[HSE06 on r²SCAN geometries] amorphous InGaZnO4 (cooled at 3 K/ps), In atom (neighbours O at 2.07, 2.09, 2.12 and 2.26 Å; nearest metal Ga at 2.81 Å; 2.02 Å from the defect) at an O vacancy holding one H (charge 0; as H on metal; the missing O was bonded to 2 In, 1 Ga and 1 Zn; nearest metals Zn at 1.9 Å, Ga at 1.9 Å, In at 2.0 Å, In at 2.4 Å and Zn at 3.2 Å) (remark: not checked against measurements; a learned potential made the glass; it may ionize in a larger cell; this method's Ga and In couplings were 30 to 70% too small in two measured radicals; the isotropic part lacks core polarization; this form is never the stable one in HSE06): isotropic hyperfine interaction with the indium-115 nucleus = 1634 MHz, ¹¹⁵In hyperfine coupling tensor principal component (smallest in magnitude) = 1563 MHz, principal ¹¹⁵In hyperfine coupling constant of intermediate magnitude = 1570 MHz, ¹¹⁵In hyperfine interaction along the principal axis of strongest coupling = 1768 MHz